Simulation summary

Q: What does r²SCAN+rVV10 give for H2(ads) on clean Ir(111) (intact molecule, surface coverage 0.98 nm^-2) (remark: at best metastable, as a reacted form is lower in r2SCAN+rVV10)?
A: The shortest nonbonded H···Ir distance between adsorbate H and surface Ir is 2.92 Å and the largest H-H bond length change, adsorbed minus free molecule is 0.005 Å.